DFT-HSE06 gives F4 In1 Tl1 (No. 15) a calculated band-gap energy of 4.00 eV.